| Formula | System | Method | Remark | Maximum site-projected spin moment [Bohr magnetons] | Total energy per atom referenced to zero strain [meV atom⁻¹] | Uniaxial stress (tension positive) [GPa] | measured |
|---|---|---|---|---|---|---|---|
| hausmannite (Mn3O4) | -2.25% uniaxial strain along [001] | DFT (PBE) | not the ground state | 4.331 | 1.764 | -1.929 | unstrained Mn3O4 (hausmannite, I41/amd): ordered moment = 3.64 μB (for Mn, 4.7 K, octahedral B site) |